Computed values

1. trigonal AlInWO6 (space group P312), under biaxial strain of +2% in the (10-10) plane: DFT (r2SCAN) (remark: doubtful: two programs disagree under PBEsol) low-frequency dielectric constant 35.8
2. BaLaMg2 (space group P4/mmm): DFT-PBEsol mass density 3.995 g/cm³, ⟨dNN⟩ 3.527 Å, lattice parameter along the a axis 5.823 Å, c-axis lattice parameter 3.982 Å, mean La-site bond distance (CN = 8) 3.527 Å
3. anti-Ruddlesden-Popper Na4OI2: AM05 calculated lowest direct band-gap energy E_dir 2.329 eV
4. orthorhombic In4GaP3As2 (space group Imm2): DFT-PBEsol enthalpy of formation -0.22 eV/atom
5. cubic InZrCu4 (space group F-43m): WC (remark: without LO-TO splitting) highest optical phonon frequency at Γ 330 cm^-1
6. cubic ScFe (space group Pm-3m): hybrid DFT (HSE06) enthalpy of formation 0.14 eV/atom
7. monoclinic ordered Hf0.75Zr1.25S (space group Cm): DFT-PBEsol enthalpy of formation -1.16 eV/atom
8. orthorhombic CsAuCdSe2 (space group Cmme), under biaxial strain of -0.75% in the (001) plane: PET-OMAD-S (machine-learned potential) strain energy 0.272 meV/atom, direction-averaged in-plane stress σip (positive for tension) -0.192 GPa
9. orthorhombic ordered CsCl0.2I0.8 (space group Immm): PET-MAD-S 1.6 (machine-learned potential) softest optical mode frequency at q = 0 (negative if unstable) 13.01 cm^-1
10. trigonal Te (space group P3_121), under +1.5% shear between [0001] and [1-100]: DFT (r2SCAN) softest optical mode frequency at q = 0 (negative if unstable) 81.21 cm^-1
11. chalcopyrite CuGaSe2 (space group I-42d), at 0.5 GPa: DFT (r2SCAN) G_VRH 32.56 GPa, polycrystalline Young's modulus (Hill) 84.93 GPa, stiffness matrix element C11 99.10 GPa, stiffness matrix element C12 57.90 GPa, stiffness matrix element C13 59.21 GPa
12. trigonal RbPtO6Cl (space group P312), uniaxial strain ε = +1% along [0001]: r2SCAN0+SOC calculated lowest direct band-gap energy E_dir 4.384 eV